Computed values

hcp Al, (10$\bar{1}$1) face, 15.3 Å thick layer
functional: r²SCAN+D3(BJ)-ATM
surface energy: 1.12 J/m²
observed: Al (Fm-3m): mean surface energy 0.98 J/m² (solid-vapor surface)

rhombohedral Co$_3$Pd$_2$Ni$_3$ (R3m), (11$\bar{2}$0) face, 3.8 Å thick layer
functional: DFT-PBEsol
surface energy: 2.35 J/m²

CdZn4S2Se3 (R3m), (11-20) surface, 4.0 Å film
functional: DFT-PBEsol
surface energy: 0.34 J/m²

PaCl4 (I41/amd), (001) surface, 11.2 Å film
functional: DFT-PBEsol
surface energy: 0.14 J/m²

monoclinic Pb$_3$S$_2$Se (P2$_1$/m), (010) face, 6.3 Å thick layer
functional: hybrid DFT (HSE06)
remark: doubtful: it includes the strain energy of another functional's geometry
surface energy: 0.43 J/m²

tetragonal Cd$_2$HgS$_2$Te (I$\bar{4}$m2), (100) face, 4.3 Å thick layer
functional: DFT-PBEsol
surface energy: 0.24 J/m²

orthorhombic La$_2$Sb (Pnma), (110) face, 8.1 Å thick layer
functional: hybrid DFT (HSE06)
remark: doubtful: it includes the strain energy of another functional's geometry
surface energy: 0.73 J/m²

tetragonal TiAgAl$_2$ (P4mm), (110) face, 4.2 Å thick layer
functional: r²SCAN+SOC
remark: doubtful: it includes the strain energy of another functional's geometry
surface energy: 1.33 J/m²

MoCo8 (I4/mmm), (100) surface, 14.9 Å film
functional: DFT-PBEsol
surface energy: 2.93 J/m²

monoclinic OsRuP$_4$ (P2/m), (110) face, 10.1 Å thick layer
functional: BLYP
remark: doubtful: it includes the strain energy of another functional's geometry
surface energy: 1.02 J/m²

hexagonal Zr$_3$PtPd$_2$Al$_3$ (P$\bar{6}$2m), (10$\bar{1}$0) face, 6.0 Å thick layer
functional: DFT-PBEsol
surface energy: 2.09 J/m²

Ru4RhNi (P3m1), (11-20) surface, 4.0 Å film
functional: HISS
remark: doubtful: it includes the strain energy of another functional's geometry
surface energy: 3.10 J/m²

Sc2InS (R3m), (11-20) surface, 7.0 Å film
functional: r²SCAN+SOC
surface energy: 1.10 J/m²

hexagonal Hf$_3$Au$_2$CuAl$_3$ (P$\bar{6}$2m), (10$\bar{1}$0) face, 5.8 Å thick layer
functional: hybrid DFT (HSE06)
remark: doubtful: it includes the strain energy of another functional's geometry
surface energy: 2.11 J/m²

rhombohedral LaScSe$_2$ (R$\bar{3}$m), (11$\bar{2}$0) face, 4.0 Å thick layer
functional: r²SCAN+D3(BJ)+SOC
remark: doubtful: it includes the strain energy of another functional's geometry
surface energy: 1.02 J/m²

body-centered tetragonal Ga, (110) face, 6.0 Å thick layer
functional: hybrid DFT (HSE06)
remark: doubtful: it includes the strain energy of another functional's geometry
surface energy: 0.58 J/m²
observed: Ga (Cmce): mean surface energy 0.77 J/m² (293 K)